According to PET-OMAD-S (machine-learned potential), Nb (niobium) (+1.5% isotropic strain within the (001) plane) has an energy relative to the unstrained cell of 3.955 meV/atom and a mean in-plane stress, positive in tension of 2.434 GPa.
At the WC level, Mg3AsH3 [Pm-3m] (on the lattice of Mg3PH3) shows a calculated band gap of 2.12 eV.
At the LDA level, Co₃V₁₃ [P4/mmm] shows a volume of 12.0 Å³/atom.
At the r2SCAN level, Sn2Ge2Se3Te [P4/mmm] (at 0.5 GPa) shows a volume of 25.9 Å³/atom.
According to PBE, Al₃Ni₂Co [P4/mmm] (under +6.75% shear between [100] and [001]) has a density of states within about 0.2 eV of the Fermi level of 0.476 states/eV per atom, an energy relative to the unstrained cell of 22.92 meV/atom and a shear stress of 9.052 GPa.
According to HSE06@PBE, Mg2CdZn3O6 [Cm] (-0.75% uniaxial strain along [001]) has a calculated band gap of 2.82 eV.
At the PBEsol level, Ga6N5P [Cm] (+1.5% uniaxial strain along [010]) shows an energy relative to the unstrained cell of 2.076 meV/atom and a uniaxial stress, positive in tension of 3.500 GPa.
At the mBJ level, PtHfSe₄ [P2/m] (+1.5% strain along [001], no Poisson relaxation) (remark: doubtful) shows a calculated smallest direct gap of 0.969 eV.
According to PBEsol, Ni₇PdCoFe₃ [Pmm2] (+1.5% isotropic strain within the (001) plane) has a volume of 11.1 Å³/atom.
At the PBE+U level, FeCdTe₃O₈ [C2] shows a net moment of 0.00 μB/atom.
At the PET-OMat-S (machine-learned potential) level, BiCuF₄ [R3̄m] (at a pressure of 5 GPa) shows a volume of 13.7 Å³/atom.
According to LDA, Ni₄Hf₃ [R3̄] has a density of states within about 0.4 eV of the Fermi level of 0.683 states/eV per atom.